Simulation summary

Q: What does RPBE give for ZnSe [F-43m] (in tension along [111], other stresses relaxed)?
A: The true stress at 12.5% tensile strain is 6.68 GPa and the true stress at 15% tensile strain is 5.68 GPa.

Task: estimate the rev-vdW-DF2 result for an Al(C2H5)3 adsorbate on Al-terminated RuAl(100) bearing 11.2 F atoms nm⁻² (cell cross-section 1.07 nm^2) (remark: this method missed its lab check on clean surfaces; the layer rearranges into a higher form than its reference, and a lower one may exist; it may split as it lands; it binds differently on the clean surface).
Answer: change in adsorption energy relative to the clean surface (positive = weaker binding) 0.21 eV